Calculated properties

[DFT-r2SCAN] Cr diffusion along the Σ9 (221)[1-10] symmetric tilt grain boundary in fcc Au (remark: this method missed its lab check; may depend on the cell's width): Cr interstitial(cy) migration barrier along [11̄0] = 0.56 eV, Cr interstitial(cy) migration barrier along [114̄] = 0.59 eV